DFT results

AlN(10-10), with one NH2 on each top Al and one H on each top N, surface N atom (bonded to H and Al, and to Hf of the adsorbate; 0.1 Å above the adsorbate-free surface's top heavy atom) beside the adsorbed product of the step N-H* + N-Hf(NH2)3* → (N)2Hf(NH2)2* + NH3 (earlier: HfCl4 binds at N-H and loses Cl as HCl, then NH3 replaces the grafted group's Cl with NH2, releasing HCl (three times)), coverage 1.08 per nm² by r2SCAN+rVV10 (remark: the product may have lower forms) -> d(N–H) 1.01 angstrom, d(N–Al) 1.82 angstrom, bond length between surface N and adsorbate Hf 2.05 angstrom
beta-Si<sub>3</sub>N<sub>4</sub> (space group P6<sub>3</sub>/m, hexagonal), hydrogen at an interstitial site, charge -1 by DFT-r2SCAN -> avg. Bader charge (3 Si sites, 3.4 Å from defect center) 3.08 e, avg. Bader charge (2 N sites, 3.4 Å from defect center) -2.30 e, Si Bader charge (one atom, 3.8 Å from the defect center) 3.09 e
B2 NiAl, antimony substituting for aluminum by DFT-PBEsol (remark: not checked against measurements) -> diagonal component of the isotropic elastic dipole tensor, P<sub>11</sub> = P<sub>22</sub> = P<sub>33</sub> (positive for lattice expansion) 8.3 eV
w-CoO(0001) with a bridging OH density of 5.7 × 10¹⁴ cm⁻² (Co native oxide model), reaction O-H* + Ru(EtCp)2 → O-Ru(EtCp)* + EtCpH (Ru(EtCp)2 = bis(ethylcyclopentadienyl)ruthenium) at a full inhibitor layer of aniline (bound by aniline + OH* → C6H6N* + H2O; 3.6 per nm²), less one molecule per cell,, 1.40 nm² cell, gas at 10 Pa by transition-state theory on rev-vdW-DF2//r2SCAN+rVV10 (remark: not checked against measurements; the reference layer relaxed to a lower form; this method nearly closes the oxide's gap; with estimated vibrations) -> log10 of the site-normalized net reaction rate in s⁻¹ at 150 °C, with competing channels neglected -27.7, log10 of the site-normalized net reaction rate in s⁻¹ at 250 °C, with competing channels neglected -22.6, log10 of the site-normalized net reaction rate in s⁻¹ at 350 °C, with competing channels neglected -19.1
gaseous Mg2(iPr-amd)4, from the crystal with space group C2/c, 2 formula units per primitive cell by rev-vdW-DF2 -> dipole moment 0.15 D, mean bond length ⟨d(Mg–N)⟩ 2.108 angstrom, mean bridged Mg-Mg distance 3.091 Å
bare Pt(111), one impact of a neutral 14.3 eV Xe atom, incident at 45° from the normal, on a line that passes 0.70 Å from Pt at the top and 1.57 Å from Pt at the top, slab at 0 K, at the moment of the greatest force on the projectile by RPBE on r2SCAN geometries (remark: not checked against measurements; one trajectory, not a mean) -> potential energy relative to the slab at rest and the projectile at infinity 8.44 eV
polar orthorhombic (Pca21) HfO2 with Ce on 6.25% of the cation sites, stress-free, one quasi-random Hf30Ce2O64 cell, uniform polarization reversal through the tetragonal structure by DFT (LDA) (remark: the same calculation in r2SCAN+rVV10 missed its lab check; real films switch at far lower fields) -> intrinsic coercive field for forward switching, from the steepest slope of the energy path 16.3 MV/cm, intrinsic coercive field from max. dE/dP along the path, backward switching 15.7 MV/cm
bare W(110), reaction Hf(OiPr)4 → Hf(OiPr)3* + OiPr* (Hf(OiPr)4 = tetraisopropoxohafnium) at a full inhibitor layer of butanethiol (bound by BuSH → C4H9* + S* + ½ H2; 2.7 per nm²), 1.48 nm² cell by optB88-vdW//r2SCAN+rVV10 (remark: not checked against measurements; an unconfirmed saddle; the inhibitors move aside, over an unknown barrier) -> E<sub>TS</sub> − E(separated reactants) -0.34 eV, transition-state energy difference between the inhibited and uninhibited surfaces (inhibited − uninhibited, each at its best site) 2.71 eV
O(ads) on bare Al(111), atomic adsorption, coverage 0.91 per nm² by rev-vdW-DF2 -> shortest bond length between an O atom of the adsorbate and an Al atom of the surface 1.85 angstrom
HfSiO<sub>4</sub> (space group I4<sub>1</sub>/amd, tetragonal), missing oxygen atom, charge -1, spin 1/2, about Cs symmetry, nucleus: Hf with 7 O at 2.11 to 2.26 Å, 3.36 Å from the atom with the most spin by DD-PBE0 on HSE06 geometries (remark: this charge is never the stable one) -> net unpaired spin inside the atomic Voronoi polyhedron 0.223 electrons
gas-phase ion-pair formation e⁻ + SiH(NsBu2) → SiH⁻ + NsBu2⁺ (rearranged) + e⁻ by ωB97M-V//ωB97X-D3(BJ) (remark: not checked against measurements) -> thermochemical threshold at 0 K 7.38 eV
ordinary Ge–Ge bond in the vicinity of the interface of nitrided GeO<sub>2</sub> with (001) germanium, 1.1 Å into the Ge from interface 2, total charge 0, reaction: Ge-Ge + H2 → Ge-H + H-Ge by RPBE (remark: one path at one site in one model; not checked against measurements) -> initial-state energy relative to the isolated neutral site and gas-phase H<sub>2</sub> 0.63 eV, TS energy referenced to the separated reactants, neutral site and gas-phase H<sub>2</sub> 3.07 eV, E<sub>FS</sub> − E(site⁰) − E(H<sub>2</sub>, gas) 1.71 eV
bare Mo(110) surface, band of the wag of NH2 bonded to two Mo (one mode per cell) at the reacting site after the step NH3 → NH2* + H* (NH3 dissociates at a bond to H), 1.1 nm² cell by r2SCAN+rVV10 (remark: not checked against measurements; the product may have lower forms) -> out-of-plane IR intensity per cell 0.0 km/mol
Mn_W in free-standing monolayer 2H-WSe<sub>2</sub> by DFT-HSE06 (remark: a hybrid suits the metal reservoir poorly; not checked against measurements) -> formation energy when neutral (from α-Mn and bcc W) 2.01 eV
NH<sub>3</sub> on Co(0001) by optB88-vdW//rev-vdW-DF2 (remark: the same calculation in rev-vdW-DF2 missed its lab check on binding energies) -> harmonic-oscillator adsorption free energy at 10 Pa, 200 °C 0.23 eV, harmonic-oscillator adsorption free energy at 10 Pa, 300 °C 0.45 eV, harmonic-oscillator adsorption free energy at 10 Pa, 400 °C 0.67 eV
gas-phase reaction BiHCl2 → BiCl2 + H by CCSD(T)//PBE0-D3(BJ) (remark: not checked against measurements) -> enthalpy of bond dissociation at 298 K 224.7 kJ mol⁻¹